Simulation summary

We ran r2SCAN on a Zn atom (bonded to 4 O; 3.99 Å from the defect) at interstitial H (charge -1; as H on metal; nearest metals Zn at 1.6 Å, Zn at 1.8 Å, In at 2.9 Å, Zn at 3.0 Å and In at 3.3 Å) in a-In–Ga–Zn–O with cation ratio In:Ga:Zn = 1:1:4 (remark: not checked against measurements; a learned potential made the glass; usually not the lowest form at this charge; without the cell's charged background, about 0.2 eV higher per unit of positive charge; with the core hole its sign may differ) and found that its initial-state Zn 1s binding-energy shift (relative to its element's mean in the defect-free film) is -0.10 eV and its initial-state Zn 1s binding-energy shift (relative to the same atom without the defect) is 0.11 eV.
When an O atom (neighbours Ga at 1.84 Å (which has 3 O), Ga at 1.85 Å (4 O), Zn at 1.98 Å (4 O); 3.17 Å from the defect) at an O vacancy (charge +1; the missing O was bonded to 2 Ga and 1 Zn; nearest metals Zn at 1.8 Å, Ga at 1.8 Å, Ga at 2.3 Å, Zn at 3.5 Å and In at 3.6 Å) in a-In–Ga–Zn–O with cation ratio In:Ga:Zn = 1:4:1 is calculated with HSE06 on r²SCAN geometries (remark: a learned potential made the glass; this form is never the stable one in HSE06), the net s spin on the atom (in its PAW sphere) is 0.005 electrons and the net p spin on the atom (in its PAW sphere) is 0.073 electrons.
We ran rev-vdW-DF2 on N(CH<sub>3</sub>)<sub>2</sub> adsorbed on N/Ti-terminated TiN(100) (1.07 nm² surface supercell) and found that its work function (0.9 per nm²) is 3.22 eV, its mean Bader charge per adsorbate (0.9 per nm²) is -0.51 e, its work function (1.9 per nm²) is 3.26 eV, its mean Bader charge per adsorbate (1.9 per nm²) is -0.50 e, its work function (2.8 per nm²) is 3.29 eV and its mean Bader charge per adsorbate (2.8 per nm²) is -0.49 e.
When an O atom (bonded to 4 In; 3.97 Å from the defect) at interstitial H (charge -1; as a hydroxyl; nearest metals Zn at 2.4 Å, In at 2.6 Å, In at 2.8 Å, In at 2.9 Å and In at 3.1 Å) in a-In–Ga–Zn–O with cation ratio In:Ga:Zn = 5:1:6 is calculated with HSE06 on r²SCAN geometries (remark: such values missed their lab check; a learned potential made the glass; metals trap two of the electrons, and in HSE06 such forms are almost never as stable as charge +1; includes a lasting rearrangement of the glass), the quadrupole coupling C_Q of ¹⁷O is 2.13 MHz.
When gaseous GeF2Br2 (name: dibromodifluorogermane) is calculated with ωB97M-V//ωB97X-D3(BJ), the vertical ionization energy is 11.57 eV.
We ran r²SCAN+rVV10//rev-vdW-DF2 on CH<sub>2</sub>C(CH<sub>2</sub>)CCH adsorbate on Ru/Si-terminated RuSi(110) in the CsCl structure (remark: the same calculation in rev-vdW-DF2 missed its lab check) and found that its formation energy (against CH4(g) and H2(g)) is 6.59 eV.
We ran PBEsol on interstitial H in a stack of monoclinic HfO2(010) between Mo(110) electrodes with 5.6 more O per nm² (located in the electrode at a distance of 3.3 Å from interface #1, areal concentration 9.4×10¹³ cm⁻²) (remark: one site in one model; not checked against measurements) and found that its formation energy at the electrode's Fermi level (against H2 molecules) is 0.23 eV.
We ran PBEsol + dilute-defect thermodynamics on the Al-Ti compound Al<sub>2</sub>Ti (Cmmm, No. 65) (Ti-rich by 0.2 at.%, lattice parameter a smaller than b) (remark: the same calculation in r2SCAN missed its lab check on diffusion in compounds) and found that its effective activation energy at 300 °C of diffusion by the Al vacancy, formation plus migration (along c) is 2.42 eV, its effective activation energy at 300 °C of diffusion by the Al antisite-vacancy pair, formation plus migration (along c) is 7.11 eV, its effective activation energy at 300 °C of diffusion by the Ti antisite-vacancy pair, formation plus migration (along c) is 2.57 eV and its effective activation energy at 300 °C of diffusion by the Al interstitial, formation plus migration (along c) is 4.34 eV.
When MeOH adsorbed on bare C54-TiSi2(001) (0.64 intact molecules per nm²) is calculated with r²SCAN+rVV10 (remark: the thin slab distorts; the surface is metastable, as it has a lower form), the shortest bond from adsorbate O to surface Ti is 2.16 Å, the largest change in C-O bond length on adsorption is 0.022 Å, the largest change in O-H bond length on adsorption is 0.009 Å and the largest change in C-H bond length on adsorption is -0.005 Å.
When the reaction SiH2CH3* → SiHCH3* + H* on Ni(111) is calculated with RPBE//rev-vdW-DF2, the activation barrier from the adsorbed reactant is 0.02 eV.
We ran ωB97M-V/SMD//B3LYP-D4 on water-induced Ge–Si bond scission in aqueous Ge(GeH<sub>3</sub>)(SiH<sub>3</sub>)(OH)-SiH<sub>3</sub> (a molecular model of SiGe) (adduct-free direct route in pure H₂O, 3 explicit waters in addition to the reactants) (remark: this method missed its lab check; the change with temperature is unreliable; ωB97M-V's barriers for Ge and SiGe are far above those from measured etch rates) and found that its Gibbs energy barrier at 80 °C (largest rise from the reactants or any minimum reached first) is 174.7 kJ/mol, its log10 of the Eyring rate per bond in s⁻¹ (80 °C, in pure water) is -13.0, its Gibbs energy barrier at 160 °C (largest rise from the reactants or any minimum reached first) is 187.8 kJ/mol and its log10 of the Eyring rate per bond in s⁻¹ (160 °C, in pure water) is -9.7.
We ran LAK on r²SCAN geometries on an H atom (of a hydroxyl; nearest O at 0.981 and 1.78 Å; its O has In at 2.07 Å (which has 4 O), In at 2.18 Å (5 O)) at interstitial H (charge +1; as a hydroxyl; nearest metals In at 2.6 Å, In at 2.7 Å, Ga at 2.8 Å, In at 2.8 Å and Ga at 2.9 Å) in amorphous indium-gallium oxide (1:1 In:Ga) (remark: such values missed their lab check, which had only other elements; a learned potential made the glass) and found that its quadrupole coupling C_Q of ²H is 0.239 MHz and its field-gradient asymmetry η is 0.07.
We ran transition-state theory on ωB97M-V//r²SCAN+rVV10 on the reaction Ru(tmm)(CO)3 → Ru(tmm)(CO)2* + CO (Ru(tmm)(CO)3 = tricarbonyl(trimethylenemethane)ruthenium) at a full inhibitor layer of butanethiol (bound by BuSH + OH* → C4H9S* + H2O; 3.0 per nm²) on hydroxylated ZrO<sub>2</sub>(-111) in the monoclinic phase, with 4.5 bridging OH/nm² (at a gas pressure of 10 Pa, in a 1.33 nm² simulation cell) (remark: not checked against measurements; a spectator ligand has slipped on or left its metal; an unconfirmed saddle; the separated products may be too high; with estimated vibrations) and found that its log10 of the net rate per site in s⁻¹, ignoring competing reactions (150 °C) is -13.1, its log10 of the net rate per site in s⁻¹, ignoring competing reactions (250 °C) is -10.8 and its log10 of the net rate per site in s⁻¹, ignoring competing reactions (350 °C) is -9.1.
We ran PBEsol on rescaled r²SCAN geometries on interstitial N in W (Im-3m) (most stable site, N next to 6 W, N taken from N2 gas) (remark: the same calculation in r2SCAN missed its lab check on heats of solution) and found that its solution energy (without zero-point energy) is 1.15 eV and its solution energy (with zero-point energy from r2SCAN) is 1.18 eV.
When untwisted double-layer WSe<sub>2</sub> with staggered AbA BcB stacking order (2 GPa pressure applied perpendicular to the layers, first letter is the lowest site, anion sites in capitals) is calculated with optB86b-vdW (remark: not checked against measurements; sensitive to the choice of valence shells), the interlayer spacing between the facing atomic planes is 2.985 Å.
We ran ωB97M-V//r²SCAN+rVV10 on the reaction O-[C5H13O2Si]* + HfCp(NMe2)3 → O-Hf(C5H5)(NMe2)2* + [C5H13O2Si]NMe2 (HfCp(NMe2)3 = (cyclopentadienyl)tris(dimethylamido)hafnium) at a full inhibitor layer of trimethoxy(propyl)silane (bound by Si(nPr)(OMe)3 + H* → SiC5H13O2* + CH4O; 2.8 per nm²), less one molecule per cell, on amorphous SiO<sub>2</sub> surface with an OH density of 4.1 nm⁻² (1.45 nm² surface unit cell) (remark: not checked against measurements; one patch of a glass that a learned potential made; the separated products may be too high; the slab has a lower form) and found that its reaction energy (from the separated reactants to the separated products) is 0.03 eV.